Computed values

Task: estimate the r2SCAN ΔSCF on r2SCAN+rVV10 geometries result for an As atom (bonded to 3 H, and to Hf of the surface) of intact adsorbed AsH3 on amorphous HfO₂ with a surface fluorine density of 6.7 nm⁻² (adsorbate coverage of 0.84 per nm²) (remark: not checked against measurements; one small patch, and a learned potential made the glass; the surface is metastable, as it has a lower form; a bond of the surface opens).
Answer: core-level As 3d5/2 binding-energy shift (relative to As bonded to 3 H in gaseous AsH3) 0.10 eV, initial-state part of the As 3d5/2 shift (relative to As bonded to 3 H in gaseous AsH3) 1.42 eV and final-state (screening) part of the As 3d5/2 shift (relative to As bonded to 3 H in gaseous AsH3) -1.32 eV

Q: What does harmonic transition-state theory on RPBE//rev-vdW-DF2 give for the reaction SiH₃CH₃* → CH₃* + SiH₃* on Si-terminated C54-TiSi₂(111) precovered with 17.6 Ti per nm² (A = 1.36 nm²) (remark: the barrier may be far too high, as the path may not begin at the reactant's lowest pose; the program warned about an electronic state; the path may rise further; only an estimate, as no saddle converged; further bonds break past the saddle)?
A: The log10 of the reaction probability per collision from the gas (300 °C) is -3.8.

Q: What does r²SCAN give for an In atom (bonded to 6 O; to 5 O without the defect; 3.09 Å from the defect) at an O vacancy (charge +2; the missing O was bonded to 1 Ga and 3 Zn; nearest metals Ga at 1.8 Å, Zn at 2.0 Å, Zn at 2.3 Å, Zn at 2.5 Å and Ga at 2.9 Å) in amorphous 1:1:4 indium-gallium-zinc oxide (remark: such values missed their lab check, which had only other elements; a learned potential made the glass)?
A: The quadrupole coupling C_Q of ¹¹⁵In is 281 MHz and the field-gradient asymmetry η is 0.51.

Task: estimate the rev-vdW-DF2 result for SiH₃SiH₂SiH₂ on CO-covered, Si-terminated Mo₃Si(110) (CO coverage 3.0 nm⁻²) (A = 1.35 nm²).
Answer: net Bader charge on the adsorbate -0.36 e, work function change on adsorption -0.26 eV and highest harmonic wavenumber of the adsorbate 2151 cm-1

Q: What does r²SCAN give for the Ru(0001)/Ti(0001) coincidence interface with a solute F atom (1 solute per 1.01 nm², 16:13 surface unit cell match, twist angle 13.9°, Ti strain 2.2% and 2.2%) (remark: not checked against measurements; an idealized interface, with no sites tried inside the Ti; a lower structure may exist; a lower, rearranged form isn't counted; the conductor would break within itself first)?
A: The free-surface segregation energy from a substitutional site in bulk Ru (negative if bound) (solute on the Ru fracture surface) is -5.07 eV.

Q: What does r2SCAN with semicore states give for a Ga atom (bonded to 5 O at 1.85 to 2.30 Å) in amorphous In-Ga-Zn oxide (In:Ga:Zn = 1:2:1) (defect-free, quenched sample 8) (remark: such values missed their lab check; a learned potential made the glass)?
A: The quadrupole coupling C_Q of ⁷¹Ga is 22.9 MHz.

Q: What does optB88-vdW//rev-vdW-DF2 give for the reaction HCOOH* → COOH* + H* on Mo(110) precovered with 5.3 I per nm² (1.12 nm² cell) (remark: not checked against measurements)?
A: The reaction energy (each species adsorbed separately) is -0.51 eV.

Task: estimate the r2SCAN with half a core hole result for an O atom (neighbours Zn at 2.00 Å (which has 4 O), Zn at 2.01 Å (4 O), In at 2.14 Å (6 O), In at 2.34 Å (6 O)) in amorphous 5:1:6 indium-gallium-zinc oxide (undefected host, quenched structure no. 6, broadening width 1 eV, energies corrected to reproduce the experimental peak in ZnO) (remark: such values missed their lab check; a learned potential made the glass).
Answer: onset of the O K-edge absorption (where the cross-section reaches 0.25 Mb) 531.75 eV, centroid of the O K-edge absorption (over 528 to 548 eV) 538.34 eV, peak energy of the O K-edge absorption (1st of 2 peaks) 533.7 eV and peak energy of the O K-edge absorption (2nd of 2 peaks) 537.3 eV

Q: What does r2SCAN+rVV10//rev-vdW-DF2 give for the reaction SiH3CH3* → CH3* + SiH3* on Si-terminated IrSi(011) (axes b < a < c) precovered with 4.4 PF3 per nm² (1.57 nm² cell) (remark: the same calculation in rev-vdW-DF2 missed its lab check on clean surfaces' barriers; an adsorbed state may be short-lived)?
A: The reverse activation barrier from the separately adsorbed products is 2.56 eV.

Task: estimate the PBEsol on r2SCAN geometries result for an Si atom inserted into amorphous Ta₄N₅ (seeded in the largest open-volume sites and relaxed, site-averaged) (remark: the same calculation in r2SCAN missed its lab check; a learned potential made the glass; an estimate, as the glass settled further at some sites; single hops understate the barrier to diffusion).
Answer: solution energy at the easiest hop's saddle (against bulk Si) 1.13 eV

Q: What does r²SCAN give for a titanium substitutional on silicon neighboring a carbon vacancy in 4H-SiC (4H host, complex of charge -2 spanning the C site (4 Si atoms 1.88–1.90 Å away) and the Si site (4 C atoms 1.88–1.89 Å away))?
A: The Bader charge of C (mean over 2 atoms 3.6 Å from the defect's centre) is -2.70 e.

Task: estimate the optB86b-vdW on r2SCAN geometries result for Co solute in IrO₂ (P4₂/mnm) (chemical-potential range limited by precipitation of the pure elements or by vacancies forming spontaneously, without other compounds as competing phases) (remark: not checked against measurements).
Answer: equilibrium activation energy of diffusion as an interstitial, from its most stable site (Ir-rich) 3.42 eV and equilibrium activation energy of diffusion as an interstitial, from its most stable site (O-rich) 6.26 eV

Task: estimate the GGA-PBEsol result for the band of the twist of SiH2 bonded to two Si (mixed with the wag of SiH2 bonded to two Si; rock of SiH3 bonded to Si; one mode per cell) at the reacting site after the step Si2H6(g) → Si2H5* + H* (at the two atoms of one dimer (bare Si and bare Si)) on clean Si₀.₅Ge₀.₅(001) (2 × 1) (simulation cell of 2.5 nm²) (remark: not checked against measurements; the product may have lower forms).
Answer: infrared intensity (per cell, field normal to the surface) 11 km/mol

Q: What does r²SCAN give for Sb_Ge at the 90° Shockley partial in Ge (Fd-3m) (Burgers vector 1/6⟨112⟩, line along ⟨110⟩, glide plane (111), core structure: glide set, with the single-period reconstruction, one defect per 16.1 Å of line)?
A: The distance from Sb to its nearest atom (in the bulk, charge +1) is 2.63 Å and the Löwdin charge of Sb (in the bulk, charge +1) is 0.37 e.

Q: What does rev-vdW-DF2 give for an ordered monolayer of the phosphonic acid C2H7O3P (R-PO(OH)2 → RPO3H* + H*, R = ethyl, H* on a surface anion) on bare rutile SnO₂(110) (2.33 molecules per square nanometre, with 1 in the computational cell) (remark: this kind of calculation missed its lab check; sensitive to the slab's thickness; protons moved, so the layer isn't quite the equation's product)?
A: The monolayer thickness (from the uncoated surface's top atom to the molecules', not counting H) is 2.9 Å.

Q: What does rev-vdW-DF2//r2SCAN+rVV10 give for the reaction GaCl(g) + NH2* → NH(GaHCl)* (insertion in a surface bond) at a surface Al atom on AlN(0001) with H background coverage around the reaction site (θ_H = 0.75 ML, neighbouring Al site occupied by H, cell area 1.00 nm²) (remark: not checked against measurements; the surface rearranged as it relaxed)?
A: The adsorption energy before reaction (negative if bound) is -2.06 eV.

Q: What does binary-encounter-Bethe (BEB) theory on G0W0 levels//ωB97X-D3(BJ) give for gaseous SnCl3(OtBu) (name: (tert-butoxo)trichlorotin) (remark: this method missed its lab check)?
A: The peak total electron-impact ionization cross section is 26.1 Å².

Q: What does r²SCAN give for an O atom (bonded to 5 Zn; to 4 Zn without the defect; 2.98 Å from the defect) at an O vacancy (charge +2; the missing O was bonded to 4 Zn; nearest metals Zn at 2.1 Å, Zn at 2.4 Å, Zn at 2.5 Å, Zn at 3.1 Å and Zn at 3.2 Å) in amorphous ternary oxide containing indium and zinc in a mole ratio of 1 to 5 (remark: such values missed their lab check; a learned potential made the glass; includes a lasting rearrangement of the glass)?
A: The quadrupole coupling C_Q of ¹⁷O is -1.26 MHz and the field-gradient asymmetry η is 0.83.

Task: estimate the B3LYP-D4/C-PCM result for the first transition state in the aqueous oxidation of the Si-Si bond of SiHF2-SiH3 (a cluster model of silicon) by H2O2 with HCl (3 further explicit waters, etchant at 1 mol/L, its parts already together, multistep oxidation; at this point: Si-O forms and H transfer).
Answer: Si-Si distance (bond to the leaving group) 2.358 Å, magnitude of the imaginary frequency 378 cm-1, Si-O distance (forming bond) 1.913 Å and angle between the forming bond and the bond to the leaving group 87 degrees

Q: What does B3LYP-D4/C-PCM give for transition state 2 of the Si(OH)₃-NHSi(OH)₃ + H₂PO₄⁻ reaction in water (Si-N cleavage, silicon nitride cluster model) (3 further explicit waters, etchant at 1 mol/L, associative path; at this point: Si-N breaks)?
A: The Si-N distance (bond to the leaving group) is 2.563 Å and the magnitude of the imaginary frequency is 108 cm-1.

Q: What does PBEsol on rescaled r2SCAN geometries give for an excess chlorine atom in a-Ru₃₇Ta₃₇N₂₆ (in one cell, at the most stable site, with nearby atoms Ru 2.40, Ta 2.47, Ru 2.55, Ta 2.76, Ta 2.86, Ta 3.07, Ta 3.13 Å away, without zero-point energy) (remark: not checked against measurements; a most stable site has a host atom moved to another place, and a lower one may have been missed; a learned potential made the glass)?
A: The solution energy at the most stable site (per atom, from Cl2 gas) is 0.35 eV.

Q: What does r²SCAN give for a boron substitutional on beryllium neighboring a beryllium vacancy in wurtzite BeO (defect charge of -1) (remark: such values missed their lab check)?
A: The initial-state O 1s binding-energy shift from the perfect crystal (one atom 1.0 Å from the defect's centre) is -0.82 eV, the initial-state O 1s binding-energy shift from the perfect crystal (one atom 1.7 Å from the defect's centre) is 0.27 eV, the initial-state O 1s binding-energy shift from the perfect crystal (mean over 2 atoms 2.3 Å from the defect's centre) is -2.30 eV, the initial-state O 1s binding-energy shift from the perfect crystal (mean over 2 atoms 2.6 Å from the defect's centre) is 0.47 eV and the initial-state O 1s binding-energy shift from the perfect crystal (one atom 3.0 Å from the defect's centre) is -2.29 eV.

Q: What does r²SCAN give for a fluorine substitutional on oxygen neighboring a potassium substitutional on tin in alpha-SnO (defect charge of 0) (remark: such values missed their lab check)?
A: The initial-state O 1s binding-energy shift from the perfect crystal (mean over 2 atoms 2.4 Å from the defect's centre) is -0.45 eV, the initial-state O 1s binding-energy shift from the perfect crystal (one atom 3.1 Å from the defect's centre) is -0.53 eV, the initial-state O 1s binding-energy shift from the perfect crystal (mean over 2 atoms 3.4 Å from the defect's centre) is -0.01 eV and the initial-state O 1s binding-energy shift from the perfect crystal (mean over 2 atoms 5.2 Å from the defect's centre) is -0.19 eV.

Q: What does r2SCAN+rVV10//rev-vdW-DF2 give for HCOOH* dissociation into HCO* and OH* on Ir(111) with 2.9 preadsorbed CH₂CHCH₂ per nm² (A = 1.03 nm²) (remark: the same calculation in rev-vdW-DF2 missed its lab check on clean surfaces' barriers)?
A: The activation barrier from the adsorbed reactant is 0.22 eV, the reverse activation barrier from the separately adsorbed products is 0.40 eV and the energy of the transition state less that on the clean surface, both relative to the gas is 0.00 eV.

Task: estimate the HSE result for a Si vacancy plus added H near the amorphous SiO₂/amorphous InGaZnO₄ interface (1.8 Å into the a-SiO₂ from interface 1) (remark: one site in one model; includes a wider rearrangement of the stack; not checked against measurements).
Answer: passivation reaction energy (negative if exothermic) exchanging atoms with H2 molecules (Fermi level at mid-gap of amorphous InGaZnO4) -3.10 eV

Q: What does ωB97X-D3(BJ) give for the complex of WH₂(CH₃)₄ with AlH₂(CH₃) formed when WH(CH₃)₅ and AlH₃ exchange ligands in the gas phase (singlet spin state)?
A: The entropy at 298 K and 1 bar relative to the separated reactants is -155.0 J/(mol K), the W-Al distance (additional bond between the two reactants) is 2.72 Å, the W-Al Mayer bond order (additional bond between the two reactants) is 0.56, the W-H distance (additional bond between the two reactants) is 1.80 Å, the W-H Mayer bond order (additional bond between the two reactants) is 0.55 and the H-Al distance (additional bond between the two reactants) is 1.74 Å.

Q: What does PBE0-D3(BJ)/SMD//B3LYP-D4 give for Si-H cleavage, Si(GeH₃)₃-H cluster for SiGe, F⁻ with NH₄⁺, aqueous (3 more waters included explicitly, 1 mol dm⁻³ etchant with its components already associated, proceeds associatively) (remark: this method missed its lab check)?
A: The Gibbs energy barrier at 25 °C (largest rise from the reactants or any minimum reached first) is 101.6 kJ/mol and the log10 of the Eyring rate per bond in s⁻¹ (25 °C, 1 mol/L of preassociated etchant) is -5.0.

Q: What does rev-vdW-DF2//r2SCAN+rVV10 give for the reaction Te(C2H5)2(g) → TeC2H5* + C2H5* (dissociative adsorption; TeC2H5 goes to the Ga atom and C2H5 to the P atom) at two bonded surface atoms (bare Ga and bare P) on pristine GaP(110) (simulation cell of area 1.25 nm²) (remark: not checked against measurements)?
A: The adsorption energy before reaction (negative if bound) is -1.40 eV and the reaction energy (from the separated reactants to the product) is -1.80 eV.

Task: estimate the r²SCAN result for an O atom (bonded to 4 In; 3.87 Å from the defect) at interstitial H (charge -1; as H on metal; nearest metals Zn at 1.7 Å, In at 1.9 Å, In at 2.3 Å, In at 3.1 Å and In at 3.4 Å) in amorphous ternary oxide containing indium and zinc in a mole ratio of 5 to 1 (remark: such values missed their lab check; a learned potential made the glass; usually not the lowest form at this charge).
Answer: quadrupole coupling C_Q of ¹⁷O 2.11 MHz and field-gradient asymmetry η 0.47

Q: What does transition-state theory with Eckart tunneling on r2SCAN-D4//ωB97X-D3(BJ) give for the protolytic elimination of HF from RuF₅ + CH₃OH to form Ru(CH₃O)F₄ in the gas phase (remark: the same calculation in ωB97M-V missed its lab check on rates; in ωB97M-V at 300 °C it's limited by collisions, so only an upper bound; overstated, as the saddle lies below the reactants)?
A: The log10 of the rate constant in cm³ molecule⁻¹ s⁻¹ (100 °C, high-pressure limit) is -9.4, the log10 of the rate constant in cm³ molecule⁻¹ s⁻¹ (200 °C, high-pressure limit) is -9.3, the log10 of the rate constant in cm³ molecule⁻¹ s⁻¹ (300 °C, high-pressure limit) is -9.3 and the log10 of the rate constant in cm³ molecule⁻¹ s⁻¹ (400 °C, high-pressure limit) is -9.2.

Task: estimate the rev-vdW-DF2 result for NbF5 adsorbed on Si-terminated NbSi2(10-12) precovered with 9.8 H per nm² (1.53 nm² cell) (remark: it may split as it lands).
Answer: longest Nb-F bond length within the adsorbate 1.90 Å

Task: estimate the HSE06//r2SCAN+rVV10 result for the removal of one surface atom as CF2(g) on diamond(111), with one H on each top C atom, after replacing 4.6 H per nm² by F (cell area 0.88 nm²) (remark: not checked against measurements; an upper bound).
Answer: removal energy (at the easiest site found, with any ligands taken from the surface) 9.61 eV